C2H5* dissociation to C2H4* + H* at the (321) surface of molybdenum
functional: harmonic transition-state theory on optB88-vdW//rev-vdW-DF2
remark: the same calculation in rev-vdW-DF2 missed its lab check on barriers
log10 of the forward rate constant in s⁻¹ at 200 °C: 11.6
log10 of the forward rate constant in s⁻¹ at 300 °C: 11.8
log10 of the forward rate constant in s⁻¹ at 400 °C: 12.0
log10 of the site-normalized backward rate constant in s⁻¹ at unit coverages, 300 °C: 8.9

RuO(C6H6)* dissociation to Ru(C6H6)* + O* at the (0001) surface of ruthenium
functional: harmonic transition-state theory on r²SCAN+rVV10//rev-vdW-DF2
remark: the same calculation in rev-vdW-DF2 missed its lab check on barriers
log10 of the forward rate constant in s⁻¹ at 200 °C: 9.1
log10 of the forward rate constant in s⁻¹ at 300 °C: 9.9
log10 of the forward rate constant in s⁻¹ at 400 °C: 10.5
log10 of the site-normalized backward rate constant in s⁻¹ at unit coverages, 300 °C: 5.0